Simulation summary

At the ωB97M-V/SMD//B3LYP-D4 level, Sn-O bond breaking by H2O in the water-solvated Sn(OH)3-OSn(OH)3 cluster model of SnO2 (neat H₂O, hydrolytic route, 4 added explicit H₂O) (remark: this method missed its lab check; includes the metal's uptake of water; the metal may hold too few waters; forms with a further bridge, which can be much lower, were left out) shows a free energy of the pre-reaction complex with respect to the isolated reactants at 25 °C of -76.5 kJ/mol, a free energy barrier to Sn–O bond breaking measured from the isolated reactants at 25 °C of -32.6 kJ/mol and a product-complex free energy at 25 °C, referenced to the free reactants of -48.9 kJ/mol.
According to ωB97M-V/C-PCM//B3LYP-D4, the aqueous cleavage of the Si-N bond of SiH2(NH2)-NHSiH3 (a cluster model of hydrogen-rich nitride or polysilazane) by acid hydrolysis with H3O⁺ (3 further explicit waters, etchant at 1 mol/L, associative path) (remark: this method missed its lab check) has a free energy of the pre-reaction complex with respect to the isolated reactants at 25 °C of -14.0 kJ/mol, a ΔG(INT1, adduct) at 25 °C relative to separated reactants of -24.5 kJ/mol, a G_rel of intermediate 2 (adduct, 25 °C, reference: reactants at infinite separation) of -7.6 kJ/mol, a ΔG(separated reactants → H-transfer TS3) at 25 °C of -1.9 kJ/mol, a Gibbs energy of the third reaction intermediate (adduct) minus the summed Gibbs energies of the individual reactants at 25 °C of -53.9 kJ/mol and a product-complex free energy at 25 °C, referenced to the free reactants of -68.0 kJ/mol.
According to LC-ωPBE-D3(BJ)/SMD//B3LYP-D4, the aqueous cleavage of the Si-N bond of Si(NH2)-NH at a corner of the cage Si4(NH)6, whose other corners bear H (a cluster model of silicon nitride) by F⁻ (3 further explicit waters, etchant at 1 mol/L, associative path) (remark: this method missed its lab check) has a free energy of the pre-reaction complex with respect to the isolated reactants at 25 °C of 30.3 kJ/mol, a first transition-state free energy referenced to the reactants at infinite separation (silicon–fluorine bond formation, 25 °C) of 57.1 kJ/mol, a ΔG(INT1, adduct) at 25 °C relative to separated reactants of 40.6 kJ/mol, a Gibbs free energy change from the isolated reactants to the second transition state (hydrogen transfer) at 25 °C of 52.5 kJ/mol, a G_rel of intermediate 2 (adduct, 25 °C, reference: reactants at infinite separation) of 46.9 kJ/mol and a Gibbs energy of the third reaction intermediate (adduct) minus the summed Gibbs energies of the individual reactants at 25 °C of 43.9 kJ/mol.
At the PBE0-D3(BJ)/SMD//B3LYP-D4 level, the aqueous cleavage of the Si-H bond of Si-H at a corner of a ten-atom cage cut from silicon and capped with H, as on a (111) face (a cluster model of silicon) by water (3 further explicit waters, in pure water, associative path) (remark: this method missed its lab check) shows a free energy of the pre-reaction complex with respect to the isolated reactants at 25 °C of 16.8 kJ/mol, a free energy ΔG of the reaction intermediate referenced to infinitely separated reactants (adduct, 25 °C) of 111.6 kJ/mol, a Gibbs energy ΔG of the second TS (silicon–hydrogen bond cleavage and 2 hydrogen transfers) relative to the separate reactants at 25 °C of 135.1 kJ/mol and a product-complex free energy at 25 °C, referenced to the free reactants of -18.4 kJ/mol.
According to PBE0-D3(BJ)/SMD//B3LYP-D4, H3PO4-mediated hydrolytic cleavage of the Si–Si bond of the silicon model cluster SiH(SiH3)2-SiH3 in water (explicit solvation by 3 further H2O, 1 mol dm⁻³ etchant, by an associative mechanism) (remark: this method missed its lab check) has a free energy of the pre-reaction complex with respect to the isolated reactants at 25 °C of 26.5 kJ/mol, a free energy ΔG of the reaction intermediate referenced to infinitely separated reactants (adduct, 25 °C) of 139.9 kJ/mol, a Gibbs free energy of TS2 (Si–Si cleavage and H transfer) relative to the separated reactants at 25 °C of 161.4 kJ/mol and a product-complex free energy at 25 °C, referenced to the free reactants of -7.2 kJ/mol.
At the PBE0-D3(BJ)/SMD//B3LYP-D4 level, the H3O⁺-promoted hydrolysis of the Si–N bond of the Si3N4 model cluster Si(NHSiH3)2(NH2)-NH2 in water (explicit solvation by 3 further H2O, 1 mol dm⁻³ etchant, by an associative mechanism) (remark: this method missed its lab check) shows a free energy of the pre-reaction complex with respect to the isolated reactants at 25 °C of -23.8 kJ/mol, a ΔG(INT1, adduct) at 25 °C relative to separated reactants of -14.5 kJ/mol, a G_rel of intermediate 2 (adduct, 25 °C, reference: reactants at infinite separation) of -9.7 kJ/mol, a G_rel of the 3rd TS (2 H transfers, T = 25 °C, separated reactants as reference) of -9.8 kJ/mol, a Gibbs energy of the third reaction intermediate (adduct) minus the summed Gibbs energies of the individual reactants at 25 °C of -56.5 kJ/mol and a ΔG(TS4) vs. separated reactants (Si–N cleavage, 25 °C) of -40.8 kJ/mol.
At the ωB97M-V/C-PCM//B3LYP-D4 level, the aqueous cleavage of the In-O bond of In(OH)2(H2O)-OZn(OH)(H2O)2 (a cluster model of an oxide of In, Ga, Zn or Sn, such as IGZO or ITO) by oxalic acid (3 extra explicit H2O, [etchant] = 1 M, incoming ligand coordinates to the metal first) (remark: this method missed its lab check; includes the metal's uptake of water; the metal may hold too few waters; forms with a further bridge, which can be much lower, were left out) shows a free energy of the pre-reaction complex with respect to the isolated reactants at 25 °C of -66.8 kJ/mol, a first transition-state free energy referenced to the reactants at infinite separation (indium–oxygen bond formation, 25 °C) of -45.1 kJ/mol, a ΔG of the first intermediate (bond unbroken, new non-aqua ligand on the metal) vs. separated reactants at 25 °C of -83.9 kJ/mol, a Gibbs energy of the In–O bond-forming transition state (TS2) at 25 °C measured from the reactants at infinite separation of -46.8 kJ/mol, a G(INT2) − G(separated reactants) at 25 °C (bond intact, new non-aqua ligand on the metal) of -106.4 kJ/mol and a Gibbs free energy change from the isolated reactants to transition state 3 (indium–oxygen bond scission) at 25 °C of -57.6 kJ/mol.
According to PBE0-D3(BJ)/SMD//B3LYP-D4, the aqueous cleavage of the Si-O bond of Si(CH3)(OH)2-OSiH3 (a cluster model of a low-k organosilicate) by water (helped by H2PO4⁻) (explicit solvation by 3 further H2O, 1 mol dm⁻³ etchant, by an associative mechanism) (remark: this method missed its lab check) has a free energy of the pre-reaction complex with respect to the isolated reactants at 25 °C of 7.5 kJ/mol, a free energy ΔG of the reaction intermediate referenced to infinitely separated reactants (adduct, 25 °C) of 78.4 kJ/mol and a product-complex free energy at 25 °C, referenced to the free reactants of 16.6 kJ/mol.
At the PBE0-D3(BJ)/SMD//B3LYP-D4 level, HF-mediated hydrolytic cleavage of the Si–Si bond of the silicon model cluster SiH2(SiH3)-SiH3 in water (with 3 extra water molecules treated explicitly, 1 mol L⁻¹ etchant, direct pathway involving no adduct) (remark: this method missed its lab check) shows a free energy of the pre-reaction complex with respect to the isolated reactants at 25 °C of 29.9 kJ/mol, a Gibbs free energy of the transition state (Si–O formation, Si–Si cleavage and 4 H transfers) relative to the separated reactants at 25 °C of 142.7 kJ/mol and a product-complex free energy at 25 °C, referenced to the free reactants of -18.3 kJ/mol.
At the PBE0-D3(BJ)/SMD//B3LYP-D4 level, Si–Si bond oxidation in Si(SiH3)F2-SiH3 (Si cluster model) by aqueous HO2⁻ (3 additional explicit water molecules, 1 M etchant, stepwise oxidation) (remark: this method missed its lab check) shows a free energy of the pre-reaction complex with respect to the isolated reactants at 25 °C of 27.8 kJ/mol, a ΔG(INT1, adduct) at 25 °C relative to separated reactants of 13.2 kJ/mol, a Gibbs energy of the second transition state relative to the separated reactants (Si-O forms and Si-O breaks, 25 °C) of 15.8 kJ/mol, a Gibbs energy of the second intermediate relative to the separated reactants (with the bond whole, 25 °C) of 11.5 kJ/mol, a Gibbs energy of the third transition state relative to the separated reactants (Si-O forms and Si-O breaks, 25 °C) of 24.4 kJ/mol and a Gibbs energy of the third reaction intermediate (adduct) minus the summed Gibbs energies of the individual reactants at 25 °C of -40.9 kJ/mol.
At the LC-ωPBE-D3(BJ)/SMD//B3LYP-D4 level, the aqueous oxidation of the Si-Si bond of Si(SiH3)(CH3)(OH)-SiH3 (a cluster model of silicon with carbon) by peracetic acid (3 additional explicit water molecules, 1 M etchant, stepwise oxidation) (remark: this method missed its lab check) shows a free energy of the pre-reaction complex with respect to the isolated reactants at 25 °C of 21.8 kJ/mol, a first transition-state free energy referenced to the reactants at infinite separation (silicon–oxygen bond formation, 25 °C) of 105.5 kJ/mol, a free energy ΔG of the reaction intermediate referenced to infinitely separated reactants (adduct, 25 °C) of 51.3 kJ/mol, a ΔG(25 °C) for separated reactants → TS2 (Si–Si and O–O cleavage with Si–O formation and H transfer) of 103.0 kJ/mol and a product-complex free energy at 25 °C, referenced to the free reactants of -513.0 kJ/mol.
At the r2SCAN-D4/SMD//B3LYP-D4 level, the aqueous cleavage of the Si-O bond of Si(OSiH3)2Cl-OSiH3 (a cluster model of SiO2) by HF with H3O⁺ (3 further explicit waters, etchant at 1 mol/L, its parts already together, associative path) (remark: this method missed its lab check) shows a free energy of the pre-reaction complex with respect to the isolated reactants at 25 °C of 42.5 kJ/mol, a G(TS1) − G(separated reactants) for Si–F bond formation with H transfer at 25 °C of 72.5 kJ/mol, a ΔG(INT1, adduct) at 25 °C relative to separated reactants of 60.0 kJ/mol, a G_rel of intermediate 2 (adduct, 25 °C, reference: reactants at infinite separation) of 55.9 kJ/mol and a product-complex free energy at 25 °C, referenced to the free reactants of 33.1 kJ/mol.
According to r2SCAN-D4/SMD//B3LYP-D4, wet-chemical Si-Si bond oxidation by aqueous peracetic acid in a SiH(SiH3)(OH)-SiH3 cluster representing silicon (3 additional explicit water molecules, 1 M etchant, stepwise oxidation) (remark: this method missed its lab check) has a free energy of the pre-reaction complex with respect to the isolated reactants at 25 °C of 17.1 kJ/mol, a free energy ΔG of the reaction intermediate referenced to infinitely separated reactants (adduct, 25 °C) of 55.1 kJ/mol, a Gibbs free energy change from the free reactants to the second transition state (Si–O bond forms as the Si–Si and O–O bonds break) at 25 °C of 45.8 kJ/mol and a product-complex free energy at 25 °C, referenced to the free reactants of -498.7 kJ/mol.
According to r2SCAN-D4/SMD//B3LYP-D4, the aqueous cleavage of the Si-O bond of SiF3-OSi(CH3)3 (a cluster model of a silylated oxide or low-k film) by H3PO4 (explicit solvation by 3 further H2O, 1 mol dm⁻³ etchant, by an associative mechanism) (remark: this method missed its lab check) has a free energy of the pre-reaction complex with respect to the isolated reactants at 25 °C of 28.7 kJ/mol, a first transition-state free energy referenced to the reactants at infinite separation (silicon–oxygen bond formation, 25 °C) of 33.0 kJ/mol, a ΔG(INT1, adduct) at 25 °C relative to separated reactants of 16.2 kJ/mol, a Gibbs energy of the Si–O bond-forming transition state (TS2) at 25 °C measured from the reactants at infinite separation of 32.9 kJ/mol, a G_rel of intermediate 2 (adduct, 25 °C, reference: reactants at infinite separation) of 22.2 kJ/mol and a Gibbs energy of the third reaction intermediate (adduct) minus the summed Gibbs energies of the individual reactants at 25 °C of 22.0 kJ/mol.
According to ωB97M-V/SMD//B3LYP-D4, the aqueous cleavage of the Si-O bond of Si(OH)F2-OSi(OH)3 (a cluster model of SiO2) by water (3 further explicit waters, in pure water, associative path) (remark: this method missed its lab check) has a free energy of the pre-reaction complex with respect to the isolated reactants at 25 °C of -2.0 kJ/mol, a first transition-state free energy referenced to the reactants at infinite separation (silicon–oxygen bond formation, 25 °C) of 24.1 kJ/mol, a ΔG(INT1, adduct) at 25 °C relative to separated reactants of 17.1 kJ/mol, a Gibbs free energy change from the isolated reactants to the second transition state (hydrogen transfer) at 25 °C of 29.7 kJ/mol, a G_rel of intermediate 2 (adduct, 25 °C, reference: reactants at infinite separation) of 23.3 kJ/mol and a ΔG(separated reactants → H-transfer TS3) at 25 °C of 35.4 kJ/mol.
At the ωB97M-V/C-PCM//B3LYP-D4 level, the oxidative reaction of CH3C(O)OOH with the Si–H bond of Si(SiH3)2(OH)–H (a molecular model of silicon) in aqueous medium (3 additional explicit water molecules, 1 M etchant, stepwise oxidation) (remark: this method missed its lab check) shows a free energy of the pre-reaction complex with respect to the isolated reactants at 25 °C of 21.5 kJ/mol, a first transition-state free energy referenced to the reactants at infinite separation (silicon–oxygen bond formation, 25 °C) of 86.2 kJ/mol, a ΔG(INT1, adduct) at 25 °C relative to separated reactants of 77.4 kJ/mol, a Gibbs free energy of TS2 (2 H transfers) relative to the separated reactants at 25 °C of 79.9 kJ/mol, a G_rel of intermediate 2 (adduct, 25 °C, reference: reactants at infinite separation) of 28.8 kJ/mol and a Gibbs energy of the third transition state relative to the separated reactants (H-O forms, Si-H breaks, O-O breaks and 3 H transfers, 25 °C) of 106.1 kJ/mol.
At the LC-ωPBE-D3(BJ)/SMD//B3LYP-D4 level, OH⁻-mediated Si–O bond scission in aqueous SiF3-OSi(CH3)3 (a molecular model of a silylated oxide or low-dielectric-constant film) (explicit solvation by 3 further H2O, 1 mol dm⁻³ etchant, by an associative mechanism) (remark: this method missed its lab check) shows a free energy of the pre-reaction complex with respect to the isolated reactants at 25 °C of 36.7 kJ/mol, a ΔG(INT1, adduct) at 25 °C relative to separated reactants of -60.8 kJ/mol, a Gibbs energy of the Si–O bond-forming transition state (TS2) at 25 °C measured from the reactants at infinite separation of -21.8 kJ/mol, a G_rel of intermediate 2 (adduct, 25 °C, reference: reactants at infinite separation) of -25.0 kJ/mol, a G_rel of the 3rd TS (2 H transfers, T = 25 °C, separated reactants as reference) of 11.1 kJ/mol and a Gibbs energy of the third reaction intermediate (adduct) minus the summed Gibbs energies of the individual reactants at 25 °C of -12.6 kJ/mol.
At the ωB97M-V/SMD//B3LYP-D4 level, the cleavage of the Si–O bond by HF in water for the Si(OSiH3)2(OH)-OSiH3 cluster model of SiO2 (explicit solvation by 3 further H2O, 1 mol dm⁻³ etchant, by an associative mechanism) (remark: this method missed its lab check) shows a free energy of the pre-reaction complex with respect to the isolated reactants at 25 °C of 29.2 kJ/mol, a Gibbs free energy of the first transition state (Si-F bond formation and 2 H transfers) relative to the separated reactants at 25 °C of 58.8 kJ/mol, a ΔG(INT1, adduct) at 25 °C relative to separated reactants of 50.0 kJ/mol, a G_rel of intermediate 2 (adduct, 25 °C, reference: reactants at infinite separation) of 43.4 kJ/mol and a product-complex free energy at 25 °C, referenced to the free reactants of 18.7 kJ/mol.
At the ωB97M-V/C-PCM//B3LYP-D4 level, Ge–O bond breaking by HF(aq) in the oxide of SiGe modeled as a Ge(OH)3-OSi(OH)3 cluster (explicit solvation by 3 further H2O, 1 mol dm⁻³ etchant, by an associative mechanism) (remark: this method missed its lab check) shows a free energy of the pre-reaction complex with respect to the isolated reactants at 25 °C of 23.3 kJ/mol, a first transition-state free energy referenced to the reactants at infinite separation (germanium–fluorine bond formation, 25 °C) of 30.7 kJ/mol, a ΔG(INT1, adduct) at 25 °C relative to separated reactants of 15.6 kJ/mol, a Gibbs free energy change from the isolated reactants to the second transition state (hydrogen transfer) at 25 °C of 8.6 kJ/mol, a G_rel of intermediate 2 (adduct, 25 °C, reference: reactants at infinite separation) of 10.9 kJ/mol and a Gibbs free energy change from the isolated reactants to transition state 3 (germanium–oxygen bond scission) at 25 °C of 19.3 kJ/mol.
At the ωB97M-V/SMD//B3LYP-D4 level, the aqueous oxidation of the Si-Si bond of Si(OH)-Si across the dimer of a nine-atom cage cut from Si(100) and capped with H (a cluster model of silicon) by peracetic acid (3 additional explicit water molecules, 1 M etchant, stepwise oxidation) (remark: this method missed its lab check) shows a free energy of the pre-reaction complex with respect to the isolated reactants at 25 °C of 11.4 kJ/mol, a free energy ΔG of the reaction intermediate referenced to infinitely separated reactants (adduct, 25 °C) of 72.0 kJ/mol, a Gibbs free energy change from the free reactants to the second transition state (Si–O bond forms as the Si–Si and O–O bonds break) at 25 °C of 77.6 kJ/mol and a product-complex free energy at 25 °C, referenced to the free reactants of -496.1 kJ/mol.
According to r2SCAN-D4/SMD//B3LYP-D4, Ge–H bond cleavage in the germanium cluster model GeH(GeH3)2-H by OH⁻ in aqueous solution (1 further explicit water, etchant at 1 mol/L, direct path with no adduct) (remark: this method missed its lab check; with so few waters the separated reactants lie too high, so the etchant seems too reactive) has a free energy of the pre-reaction complex with respect to the isolated reactants at 25 °C of 24.4 kJ/mol, a Gibbs energy with respect to the infinitely separated reactants of the intermediate with the bond cleaved and a new group attached to the centre at 25 °C of 84.9 kJ/mol, a Gibbs free energy change from the isolated reactants to the second transition state (hydrogen transfer) at 25 °C of 82.1 kJ/mol and a product-complex free energy at 25 °C, referenced to the free reactants of 10.7 kJ/mol.
According to PBE0-D3(BJ)/SMD//B3LYP-D4, the oxidative reaction between the HO2⁻ ion and the Si–H bond of Si(SiH3)(SnH3)(OH)–H (model cluster for SiGeSn) in aqueous medium (3 additional explicit water molecules, 1 M etchant, stepwise oxidation) (remark: this method missed its lab check) has a free energy of the pre-reaction complex with respect to the isolated reactants at 25 °C of -12.4 kJ/mol, a first transition-state free energy referenced to the reactants at infinite separation (silicon–oxygen bond formation, 25 °C) of 26.4 kJ/mol, a free energy ΔG of the reaction intermediate referenced to infinitely separated reactants (adduct, 25 °C) of 1.4 kJ/mol, a Gibbs energy of the second transition state relative to the separated reactants (H-O forms, Si-H breaks, O-O breaks and 2 H transfers, 25 °C) of 44.4 kJ/mol and a product-complex free energy at 25 °C, referenced to the free reactants of -445.7 kJ/mol.
At the LC-ωPBE-D3(BJ)/SMD//B3LYP-D4 level, the aqueous cleavage of the Si-As bond of Si(OH)3-AsH2 (a cluster model of arsenic-doped silicon) by F⁻ (3 further explicit waters, etchant at 1 mol/L, associative path) (remark: this method missed its lab check) shows a free energy of the pre-reaction complex with respect to the isolated reactants at 25 °C of 18.0 kJ/mol, a first transition-state free energy referenced to the reactants at infinite separation (silicon–fluorine bond formation, 25 °C) of 48.2 kJ/mol, a ΔG(INT1, adduct) at 25 °C relative to separated reactants of 38.5 kJ/mol, a G(INT2) − G(separated reactants) at 25 °C (bond broken, new group on the center) of 10.2 kJ/mol, a ΔG(separated reactants → H-transfer TS3) at 25 °C of 26.6 kJ/mol and a product-complex free energy at 25 °C, referenced to the free reactants of -39.8 kJ/mol.
According to ωB97M-V/SMD//B3LYP-D4, the aqueous cleavage of the In-O bond of In(OH)2(H2O)-OSn(OH)3 (a cluster model of an oxide of In, Ga, Zn or Sn, such as IGZO or ITO) by HF with H3O⁺ (extra explicit H2O: 3, etchant: 1 mol/L, preassociated, pathway: metal binds incoming ligand first) (remark: this method missed its lab check; includes the metal's uptake of water; the metal may hold too few waters; forms with a further bridge, which can be much lower, were left out) has a free energy of the pre-reaction complex with respect to the isolated reactants at 25 °C of -160.3 kJ/mol, a first transition-state free energy referenced to the reactants at infinite separation (indium–fluorine bond formation, 25 °C) of -125.0 kJ/mol, a ΔG(INT) relative to isolated reactants (bond unbroken, new metal-bound group other than H₂O, T = 25 °C) of -181.4 kJ/mol, a ΔG_TS2 relative to the free reactants (In-O breaking, T = 25 °C) of -124.3 kJ/mol and a product-complex free energy at 25 °C, referenced to the free reactants of -160.5 kJ/mol.
At the LC-ωPBE-D3(BJ)/SMD//B3LYP-D4 level, the aqueous oxidation of the Ge-H bond of GeH(GeH3)2-H (a cluster model of germanium) by H2O2 with F⁻ (3 extra explicit H2O, preassociated etchant at 1 mol/L, concerted oxidation) (remark: this method missed its lab check) shows a free energy of the pre-reaction complex with respect to the isolated reactants at 25 °C of 18.3 kJ/mol, a Gibbs energy of the transition state relative to the separated reactants (Ge-O forms, H-O forms, Ge-H breaks, O-O breaks and H transfer, 25 °C) of 184.4 kJ/mol and a product-complex free energy at 25 °C, referenced to the free reactants of -333.9 kJ/mol.
At the r2SCAN-D4/SMD//B3LYP-D4 level, the aqueous cleavage of the Ge-F bond of [GeF5-F]²⁻ by water (helped by HF) (3 additional explicit water molecules, 1 M etchant, dissociative pathway) (remark: this method missed its lab check; continuum solvation is poor at so high a charge) shows a free energy of the pre-reaction complex with respect to the isolated reactants at 25 °C of 2.0 kJ/mol, a Gibbs energy of the first transition state relative to the separated reactants (Ge-F breaks and H transfer, 25 °C) of 76.9 kJ/mol, a G_rel of the intermediate (bond cleaved without replacement, T = 25 °C, isolated reactants as zero) of 70.5 kJ/mol and a product-complex free energy at 25 °C, referenced to the free reactants of 15.7 kJ/mol.
At the r2SCAN-D4/SMD//B3LYP-D4 level, the aqueous oxidation of the Si-Si bond of Si(OH)3-SiH3 (a cluster model of silicon) by H2O2 (4 further explicit waters, etchant at 1 mol/L, multistep oxidation) (remark: this method missed its lab check) shows a free energy of the pre-reaction complex with respect to the isolated reactants at 25 °C of 9.2 kJ/mol, a free energy ΔG of the reaction intermediate referenced to infinitely separated reactants (adduct, 25 °C) of 53.5 kJ/mol, a relative free energy ΔG of transition state 2 (2 H transfers accompanying Si–O formation and rupture of Si–Si and O–O) at 25 °C with the separated reactants taken as zero of 47.2 kJ/mol and a product-complex free energy at 25 °C, referenced to the free reactants of -534.8 kJ/mol.
According to ωB97M-V/SMD//B3LYP-D4, the cleavage of the Ge–O bond by HCl in water for the GeCl(OH)2-OGeH3 cluster model of GeO2 (3 extra explicit H2O, [preassociated etchant] = 1 M, associative mechanism) (remark: this method missed its lab check) has a free energy of the pre-reaction complex with respect to the isolated reactants at 25 °C of 11.2 kJ/mol, a first transition-state free energy referenced to the reactants at infinite separation (germanium–chlorine bond formation, 25 °C) of 32.4 kJ/mol, a ΔG(INT1, adduct) at 25 °C relative to separated reactants of 23.2 kJ/mol, a G_rel of intermediate 2 (adduct, 25 °C, reference: reactants at infinite separation) of 13.5 kJ/mol, a Gibbs free energy change from the isolated reactants to transition state 3 (germanium–oxygen bond scission) at 25 °C of 28.3 kJ/mol and a product-complex free energy at 25 °C, referenced to the free reactants of 15.5 kJ/mol.
According to ωB97M-V/C-PCM//B3LYP-D4, aqueous Si-Cl scission on post-halogen-etch Si (Si(SiH3)3-Cl cluster) with F⁻ as the attacking species (explicit solvation by 2 further H2O, 1 mol dm⁻³ etchant, by an associative mechanism) (remark: this method missed its lab check) has a free energy of the pre-reaction complex with respect to the isolated reactants at 25 °C of 22.6 kJ/mol, a free energy ΔG of the reaction intermediate referenced to infinitely separated reactants (adduct, 25 °C) of -50.3 kJ/mol and a product-complex free energy at 25 °C, referenced to the free reactants of -54.0 kJ/mol.
According to r2SCAN-D4/SMD//B3LYP-D4, the wet-etch step in which aqueous H3O⁺ breaks the Si-F bond of Si(SiH3)3-F (a model cluster for silicon previously etched with a halogen) by acid hydrolysis (with 3 extra water molecules treated explicitly, 1 mol L⁻¹ etchant, direct pathway involving no adduct) (remark: this method missed its lab check; probably too high, as the hydronium must stay beside the bond) has a free energy of the pre-reaction complex with respect to the isolated reactants at 25 °C of 34.1 kJ/mol and a product-complex free energy at 25 °C, referenced to the free reactants of 55.1 kJ/mol.
According to PBE0-D3(BJ)/SMD//B3LYP-D4, the aqueous cleavage of the Si-O bond of Si(CH3)-O at a corner of the cage Si4O6, whose other corners bear H (a cluster model of a low-k organosilicate) by acid hydrolysis with H3O⁺ (with 3 extra water molecules treated explicitly, 1 mol L⁻¹ etchant, direct pathway involving no adduct) (remark: this method missed its lab check; probably too high, as the hydronium must stay beside the bond) has a free energy of the pre-reaction complex with respect to the isolated reactants at 25 °C of 28.2 kJ/mol, a relative free energy of the TS (Si-O formation, Si-O cleavage and 2 H transfers, separated reactants = 0, 25 °C) of 77.0 kJ/mol and a product-complex free energy at 25 °C, referenced to the free reactants of -24.6 kJ/mol.
At the ωB97M-V/SMD//B3LYP-D4 level, the breaking of the Si-N bond by HF2⁻(aq) in SiN_x modeled as the cluster SiF3-N(SiH3)2 (explicit solvation by 3 further H2O, 1 mol dm⁻³ etchant, by an associative mechanism) (remark: this method missed its lab check) shows a free energy of the pre-reaction complex with respect to the isolated reactants at 25 °C of 25.5 kJ/mol, a ΔG(INT1, adduct) at 25 °C relative to separated reactants of -25.1 kJ/mol, a free energy of the second transition state (Si–F bond formation and hydrogen transfer) with respect to the isolated reactants at 25 °C of 1.8 kJ/mol, a G_rel of intermediate 2 (adduct, 25 °C, reference: reactants at infinite separation) of -13.6 kJ/mol, a G_rel of the 3rd TS (2 H transfers, T = 25 °C, separated reactants as reference) of -5.1 kJ/mol and a Gibbs energy of the third reaction intermediate (adduct) minus the summed Gibbs energies of the individual reactants at 25 °C of -71.1 kJ/mol.